monoclinic tantalum selenide Ta2Se in C2/m, No. 12, helium in an interstitial position (He_i)
functional: r²SCAN
binding energy of one added He atom: 0.00 eV
volume that one added He atom takes up: 0.1 Å³
change of the cell's net moment with one He atom added: 0.00 μB